Calculated properties

clean (110) surface of tungsten, reaction MoCp2H2 → MoH(C5H5)2* + H* (MoCp2H2 = bis(cyclopentadienyl)dihydridomolybdenum) at a full inhibitor layer of butanethiol (bound by BuSH → C4H9S* + ½ H2; 6.1 per nm²), less one molecule per cell,, 1.48 nm² cell, gas at 10 Pa
functional: transition-state theory on r2SCAN+rVV10
remark: not checked against measurements; assumes that the H is carried off; from a constrained structure, not a true saddle; other bonds change too; the inhibitors move aside, over an unknown barrier; the reference layer relaxed to a lower form; the top may be a constrained point on the way into the layer; with estimated vibrations
log10 of the net rate per site in s⁻¹ at 150 °C, ignoring competing reactions: -17.8
log10 of the net rate per site in s⁻¹ at 250 °C, ignoring competing reactions: -14.6
log10 of the net rate per site in s⁻¹ at 350 °C, ignoring competing reactions: -12.4

amorphous HfO2 with 6.7 OH per nm², reaction Hf(NO3)4 → Hf(NO3)3* + NO3* at a full inhibitor layer of aniline (bound by aniline + OH* → C6H6N* + H2O; 4.2 per nm²), less one molecule per cell,, 1.19 nm² cell, gas at 10 Pa
functional: transition-state theory on r2SCAN+rVV10
remark: not checked against measurements; from a constrained structure, not a true saddle; one patch of a glass that a learned potential made; with estimated vibrations
log10 of the prefactor of the reaction from the adsorbed state in s⁻¹ at 250 °C: 10.8
log10 of the surface reaction rate constant relative to the adsorbed state, k in s⁻¹, T = 250 °C: 7.7

methyl-functionalized amorphous SiO2 (model of SiOCH) with 2.8 Si-CH3/nm² and 1.4 OH/nm², reaction [C2H3O2]* + Ru(acac)2(CO)2 → [C2H3O2]Ru(acac)2(CO)* + CO (Ru(acac)2(CO)2 = bis(acetylacetonato)dicarbonylruthenium) at a full inhibitor layer of acetic acid (bound by AcOH + OH* → C2H3O2* + H2O; 0.7 per nm²), 1.45 nm² cell, gas at 10 Pa
functional: transition-state theory on HSE06-D3(BJ)//r2SCAN+rVV10
remark: not checked against measurements; crowded by its periodic images; one patch of a glass that a learned potential made; the slab may have a lower form; with estimated vibrations
log10 of the net rate per site in s⁻¹ at 150 °C, ignoring competing reactions: -24.5
log10 of the net rate per site in s⁻¹ at 250 °C, ignoring competing reactions: -20.4
log10 of the net rate per site in s⁻¹ at 350 °C, ignoring competing reactions: -17.7

clean (0001) surface of cobalt, reaction RuCp2 → Ru(C5H5)* + C5H5* (RuCp2 = bis(cyclopentadienyl)ruthenium), 0.84 nm² cell
functional: optB88-vdW//r2SCAN+rVV10
remark: r2SCAN+rVV10 missed its lab check on barriers; a higher saddle may lie on the way; crowded by its periodic images; the adsorbed molecule has a nearly broken bond
activation energy from the adsorbed state: 0.81 eV

clean (0001) surface of ruthenium, reaction Hf(NMe2)4 → Hf(NMe2)3* + NMe2* (Hf(NMe2)4 = tetrakis(dimethylamido)hafnium) at a full inhibitor layer of diethyl disulfide (bound by Et2S2 → 2 C2H5S*; 2.5 per nm²), 1.57 nm² cell
functional: r2SCAN+rVV10
remark: the inhibitors move aside, over an unknown barrier
d(Hf–N) of the reacting pair at the TS: 3.00 Å
d(N–Ru) of the reacting pair at the TS: 2.20 Å

clean (111) surface of copper, reaction Co(CO)3(NO) → Co(CO)2(NO)* + CO* at a full inhibitor layer of aniline (bound by aniline → C6H6N* + ½ H2; 5.4 per nm²), 1.48 nm² cell, gas at 10 Pa
functional: transition-state theory on optB88-vdW//r2SCAN+rVV10
remark: not checked against measurements; a surface atom is drawn up, over an unknown barrier; an unconfirmed saddle; the product can fall back, so it assumes a further step that takes 1 s; with estimated vibrations
log10 of the net rate per site in s⁻¹ at 150 °C, ignoring competing reactions: -33.8
log10 of the net rate per site in s⁻¹ at 250 °C, ignoring competing reactions: -29.8
log10 of the net rate per site in s⁻¹ at 350 °C, ignoring competing reactions: -27.1

silicon (100)-(2×1) surface in which every dimer carries one NH2 group and one hydrogen atom (NH2 always on the same side of the row), reaction N-H* + HfCp(NMe2)3 → N-Hf(C5H5)(NMe2)2* + HNMe2 (HfCp(NMe2)3 = (cyclopentadienyl)tris(dimethylamido)hafnium), 1.18 nm² cell
functional: rev-vdW-DF2//r2SCAN+rVV10
remark: not checked against measurements
reaction energy with the products still adsorbed, referenced to the separated reactants: -0.65 eV
reaction energy from the separated reactants to the separated products: -0.57 eV
desorption energy of the gaseous by-product: 0.08 eV

TiN (100), bare, RuO4 adsorbed on a full inhibitor layer of butyltrihydroxysilane (bound by Si(nBu)(OH)3 → SiC4H11O3* + ½ H2; 5.6 per nm²), 1.78 nm² cell
functional: rev-vdW-DF2//r2SCAN+rVV10
remark: not checked against measurements
ΔE_ads for the molecularly adsorbed state (negative = stable): -0.48 eV

β-Si3N4(0001) with 6.0 OH and 6.0 NH per nm², carrying the product of O-H* + Mo(PhEt)2 → O-Mo(PhEt)(PhEt·H)*, reaction Mo(PhEt)(PhEt·H)* + H2 → MoH(PhEt)* + PhEt·H2, 1.50 nm² cell, gas at 10 Pa
functional: transition-state theory on r2SCAN+rVV10
remark: not checked against measurements; a higher saddle may lie on the way; a lower path may exist; the reference surface relaxed to a lower form; the slab has a lower form; the surface rearranged as it relaxed; with estimated vibrations
kB T² d ln k/dT for the reaction from the adsorbed state at 250 °C: 1.00 eV
log10 of the prefactor of the reaction from the adsorbed state in s⁻¹ at 250 °C: 11.1
log10 of the surface reaction rate constant relative to the adsorbed state, k in s⁻¹, T = 250 °C: 1.5
log10(k_−1/s⁻¹) for the reverse step at 250 °C: 10.5
log10 of the fraction of impinging molecules that react at 250 °C: -11.6

amorphous Al2O3 with 7.2 F per nm², reaction HfCl4 → HfCl3* + Cl* at a full inhibitor layer of (dimethylamino)trimethylsilane (bound by SiMe3(NMe2) → SiMe3(NMe2)*; 0.9 per nm²), 1.11 nm² cell, gas at 10 Pa
functional: transition-state theory on optB88-vdW//r2SCAN+rVV10
remark: not checked against measurements; from a constrained structure, not a true saddle; one patch of a glass that a learned potential made; the product can fall back, so it assumes a further step that takes 1 s; the slab has a lower form; with estimated vibrations
log10 of the net rate per site in s⁻¹ at 150 °C, ignoring competing reactions: -1.5
log10 of the net rate per site in s⁻¹ at 250 °C, ignoring competing reactions: -1.9
log10 of the net rate per site in s⁻¹ at 350 °C, ignoring competing reactions: -3.8

clean (111) surface of rhodium, reaction C4H9S* → C4H9* + S* at a full inhibitor layer of butanethiol (bound by BuSH → C4H9S* + ½ H2; 7.0 per nm²), 0.99 nm² cell
functional: r2SCAN+rVV10
remark: this method missed its lab check on layers' densities and losses; r2SCAN+rVV10's magnetism here may be an artefact; the products may lie far above their lowest places
reaction energy to the adsorbed products: 1.32 eV

(2×1) oxygen-covered Mo(110) surface (½ ML in threefold sites), reaction [C6H6N]* + MoO2Cl2 → Cl* + [C6H6N]MoO2Cl at a full inhibitor layer of aniline (bound by aniline → C6H6N* + ½ H2; 3.9 per nm²), less one molecule per cell,, 1.82 nm² cell, gas at 10 Pa
functional: transition-state theory on rev-vdW-DF2//r2SCAN+rVV10
remark: not checked against measurements; a lower path may exist; from a constrained structure, not a true saddle; the top may be a constrained point on the way into the layer; with estimated vibrations
kB T² d ln k/dT for the reaction from the adsorbed state at 400 °C: 1.49 eV
log10 of the surface reaction rate constant relative to the adsorbed state, k in s⁻¹, T = 400 °C: 2.4
log10 of the fraction of impinging molecules that react at 400 °C: -3.9